Simulation summary

Calculations on ZnAsF<sub>5</sub> in C2/c with r²SCAN yield a √⟨u_a²⟩ of F at 298 K of 0.150 Å, a √⟨u_b²⟩ of F at 298 K of 0.149 Å and a 298 K rms displacement ⟨u_c²⟩^(1/2) of fluorine atoms of 0.140 Å.

With r2SCAN+rVV10, we obtain for Pb2Cu3O2(NO3)2(SeO3)2 in Cmc21 a √⟨u_a²⟩ of O at 298 K of 0.153 Å, a √⟨u_b²⟩ of O at 298 K of 0.154 Å and a 298 K rms displacement ⟨u_c²⟩^(1/2) of oxygen atoms of 0.135 Å.

Calculations on ScTi<sub>2</sub>N<sub>3</sub> in Immm with r²SCAN yield a √⟨u_a²⟩ of Sc at 298 K of 0.051 Å, a √⟨u_b²⟩ of Sc at 298 K of 0.049 Å, a 298 K rms displacement ⟨u_c²⟩^(1/2) of scandium atoms of 0.054 Å, a √⟨u_a²⟩ of Ti at 298 K of 0.058 Å, a √⟨u_b²⟩ of Ti at 298 K of 0.062 Å and a 298 K rms displacement ⟨u_c²⟩^(1/2) of titanium atoms of 0.055 Å.

With r²SCAN, we obtain for beta-VO(PO4) in Pnma a √⟨u_a²⟩ of O at 298 K of 0.110 Å, a √⟨u_b²⟩ of O at 298 K of 0.099 Å and a 298 K rms displacement ⟨u_c²⟩^(1/2) of oxygen atoms of 0.100 Å.

Calculations on NaInW<sub>2</sub>O<sub>8</sub> in P2/c with r²SCAN yield a √⟨u_a²⟩ of Na at 298 K of 0.099 Å, a √⟨u_b²⟩ of Na at 298 K of 0.116 Å, a 298 K rms displacement ⟨u_c²⟩^(1/2) of sodium atoms of 0.111 Å, a √⟨u_a²⟩ of In at 298 K of 0.073 Å, a √⟨u_b²⟩ of In at 298 K of 0.078 Å and a 298 K rms displacement ⟨u_c²⟩^(1/2) of indium atoms of 0.071 Å.

Calculations on Rb<sub>2</sub>MoO<sub>2</sub>S<sub>2</sub> in C2/c with r2SCAN+rVV10 yield a √⟨u_a²⟩ of Rb at 298 K of 0.163 Å, a √⟨u_b²⟩ of Rb at 298 K of 0.151 Å, a 298 K rms displacement ⟨u_c²⟩^(1/2) of rubidium atoms of 0.160 Å, a √⟨u_a²⟩ of Mo at 298 K of 0.142 Å, a √⟨u_b²⟩ of Mo at 298 K of 0.119 Å and a 298 K rms displacement ⟨u_c²⟩^(1/2) of molybdenum atoms of 0.134 Å.

Calculations on Ba<sub>2</sub>P<sub>2</sub>Se<sub>6</sub> in P2<sub>1</sub>/c with r2SCAN+rVV10 yield a √⟨u_a²⟩ of Se at 298 K of 0.125 Å, a √⟨u_b²⟩ of Se at 298 K of 0.138 Å and a 298 K rms displacement ⟨u_c²⟩^(1/2) of selenium atoms of 0.118 Å.

Calculations on Mn5SnO12 in C2/m with r2SCAN+U+rVV10 yield a √⟨u_a²⟩ of O at 298 K of 0.070 Å, a √⟨u_b²⟩ of O at 298 K of 0.070 Å and a 298 K rms displacement ⟨u_c²⟩^(1/2) of oxygen atoms of 0.091 Å.